Simulation summary

DFT-r2SCAN predicts that Nb<sub>4</sub>Ru<sub>7</sub>Ge<sub>6</sub> (Im-3m) has a CIELAB lightness L* of 82, a colour parameter a* of 0.00, a CIELAB b* (+ yellow, − blue) of 4 and a chroma C* of 4.
DFT-r2SCAN gives La<sub>2</sub>Ni<sub>3</sub>As (Fmmm) a La-5d N(E<sub>F</sub>) per eV per La atom of 0.48, a La-4f N(E<sub>F</sub>) per eV per La atom of 0.047, a Ni-3d N(E<sub>F</sub>) per eV per Ni atom of 0.45, an As-4s N(E<sub>F</sub>) per eV per As atom of 0.015 and an As-4p N(E<sub>F</sub>) per eV per As atom of 0.24.
DFT-r2SCAN gives La<sub>2</sub>YScO<sub>6</sub> (P2<sub>1</sub>/c) an electron m* (∥ b) of 1.5 m0, an electron mass 4° off the ab-plane normal of 1.6 m0 and a m<sub>e</sub>* (4° from [100]) of 4.1 m0.
DFT-r2SCAN predicts that Mg3Ti2VN6 (P-1) has a 3d-projected electron count per Ti site in the occupied bands of 2.2, an occupied Ti 3d band centre relative to the VBM of -4.15 eV, a 3d-projected electron count per V site in the occupied bands of 3.2, an occupied V 3d band centre relative to the VBM of -3.57 eV, a 2p-projected electron count per N site in the occupied bands of 4.5 and an occupied N 2p band centre relative to the VBM of -3.83 eV.
DFT-r2SCAN predicts that SrLaAu<sub>2</sub> (P4/mmm) has a reflectivity (450 nm) of 26 %, a reflectivity (550 nm) of 67 %, a reflectivity (633 nm) of 68 % and a reflectivity (650 nm) of 68 %.
r2SCAN + SOC predicts that TlInICl (R3m) has a valence-band spin splitting of 0.00 meV, an α (VB spin splitting) of 0.09 eV Å, a spin-orbit-induced spin splitting in the conduction band of 170 meV and a spin-splitting coefficient α<sub>CB</sub> of 0.83 eV Å.
r2SCAN+rVV10 predicts that La<sub>10</sub>Ru<sub>2</sub>Br<sub>15</sub> (P-1) has a maximum local spin magnetic moment μ<sub>spin</sub> within a sphere of 0.27 μB.
DFT-r2SCAN predicts that Chevrel-phase UMo<sub>6</sub>S<sub>8</sub> has a U local moment of 2.40 μB and a Mo local moment of -0.04 μB.
DFT-r2SCAN gives Ta<sub>2</sub>NiGe (P2<sub>1</sub>/m) a V<sub>zz</sub>(Ni) of -1.82 ×10²¹ V/m², an EFG asymmetry parameter η at the Ni site of 0.71, a Ni quadrupolar coupling constant C<sub>Q</sub> (absolute value) of 7.15 MHz, a frequency of the uppermost Ni NQR line of 3.86 MHz, a V<sub>zz</sub>(Ge) of 1.68 ×10²¹ V/m² and an EFG asymmetry parameter η at the Ge site of 0.00.
DFT-r2SCAN predicts that KNbB<sub>2</sub>O<sub>6</sub> (Pmn2<sub>1</sub>) has an electron effective mass m* of 1.50 m0.
r2SCAN+rVV10 gives GaCr<sub>3</sub>VTe<sub>8</sub> (R3m) a mean net atomic charge of Ga from Bader analysis of 0.65 e, a mean net atomic charge of Cr from Bader analysis of 0.99 e, a mean net atomic charge of V from Bader analysis of 1.15 e and a mean net atomic charge of Te from Bader analysis of -0.59 e.
DFT-r2SCAN gives Pd<sub>4</sub>GeP (Pnma) a mean net atomic charge of Pd from Bader analysis of -0.09 e, a mean net atomic charge of Ge from Bader analysis of 0.41 e and a mean net atomic charge of P from Bader analysis of -0.04 e.